First-principles data

Formula  Symmetry  Case  Theory  Remark  E_surf [J/m²]
Ti-Mo-Al compound Ti3Mo2Al  P4/mmm  (101) surface, 12.1 Å film  EAM (force field)  -  1.64
Ni3Sb2As2  P21/c  (010) surface, 12.7 Å film  r2SCAN+rVV10  -  1.07
Ti-Co-Al compound TiCoAl  P63/mmc  (10-10) surface, 10.8 Å film  SevenNet-l3i5 (machine-learned potential)  -  2.31
yttrium scandium aluminum nitride (Y2Sc2AlN5)  C2/m  (100) surface, 18.8 Å film  r2SCAN+SOC  -  3.00
titanium tantalum silicide (TiTa2Si2)  P4/mbm  (100) surface, 9.9 Å film  PET-OMat-S (machine-learned potential)  -  2.61
Fe-Zn-Ga compound Fe4ZnGa  C2/m  (100) surface, 14.0 Å film  MACE-MPA-0 (machine-learned potential)  -  2.24
V-Pd compound V4Pd  Fmmm  (100) surface, 7.7 Å film  WC  doubtful: it includes the strain energy of another functional's geometry  2.70
barium cobalt nitride (Ba2CoN2)  C2/m  (010) surface, 5.6 Å film  MACE-MPA-0 (machine-learned potential)  -  0.25
La-Pt-Ga compound La2PtGa  P21/m  (010) surface, 8.6 Å film  DFT (PBEsol)  -  0.99
ZrAu2  I4/mmm  (100) surface, 5.3 Å film  DFT (r2SCAN)  -  1.83
Mg-Hf-Au compound Mg3HfAu4  P4/mmm  (110) surface, 6.9 Å film  r2SCAN+SOC  doubtful: it includes the strain energy of another functional's geometry  1.10
francium thallium aluminum fluoride (Fr2TlAlF6)  Fm-3m  (110) surface, 9.6 Å film  HISS  doubtful: it includes the strain energy of another functional's geometry  0.27
TlF3  Pnma  (010) surface, 10.6 Å film  hybrid DFT (HSE06)  doubtful: it includes the strain energy of another functional's geometry  0.15
YSc2Ir3  P4/mmm  (110) surface, 9.1 Å film  DFT (PBEsol)  -  1.82
full-Heusler AuBa2Sb (110)  -  11.5 Å film  DFT (r2SCAN)  -  0.49
beryllium mercury sulfide (BeHgS2)  Pmn21  (010) surface, 7.6 Å film  DFT (r2SCAN)  -  0.33
barium calcium nickel germanide (BaCaNi4Ge2)  P-6m2  (11-20) surface, 10.2 Å film  DFT (PBEsol)  -  1.24
Ir-Pt-Sn compound IrPtSn4  P4/mmm  (101) surface, 14.8 Å film  DFT (PBEsol)  -  0.76
Ni3Sn2Sb  Cmcm  (100) surface, 17.7 Å film  HISS  doubtful: it includes the strain energy of another functional's geometry  1.44
Ti5Ru3  P4/mmm  (110) surface, 4.3 Å film  PET-MAD-S 1.6 (machine-learned potential)  -  2.34
Ta-Au compound TaAu4  I4/mmm  (110) surface, 8.2 Å film  DFT (r2SCAN)  -  1.47
Zr-Fe compound Zr3Fe  P4/mmm  (110) surface, 6.8 Å film  DFT (PBEsol)  -  1.75
TiNi4Al5  P4/mmm  (110) surface, 8.1 Å film  hybrid DFT (HSE06)  doubtful: it includes the strain energy of another functional's geometry  1.80
Ca2CdAsBi (110)  Cmc21  8.6 Å film  DFT (PBEsol)  -  0.79
ZrSi2O6  C2/c  (001) surface, 5.1 Å film  rigid-ion Morse (force field)  -  2.13
Y-Zn-Sn compound Y2ZnSn  P21/m  (010) surface, 6.3 Å film  DFT (PBEsol)  -  1.19
Mo-Ir compound MoIr2  I41/amd  (001) surface, 17.3 Å film  hybrid DFT (HSE06)  doubtful: it includes the strain energy of another functional's geometry  3.71
indium gallium aluminum phosphide (InGa2Al3P6)  C2  (100) surface, 5.9 Å film  DFT (PBEsol)  -  0.96
Cu3O2F2 (010)  P21/c  12.0 Å film  hybrid DFT (HSE06)  -  0.73
Hf-Ag-Zn compound Hf2AgZn2  P4/mbm  (100) surface, 10.0 Å film  optB88-vdW  doubtful: it includes the strain energy of another functional's geometry  1.97
Ta-Nb-Mo compound Ta4Nb4Mo  I4/mmm  (110) surface, 13.8 Å film  PET-OMAD-S (machine-learned potential)  -  2.23
Al2CuPd2Y3Mg (110)  Amm2  7.5 Å film  DFT (LDA)  doubtful: it includes the strain energy of another functional's geometry  1.67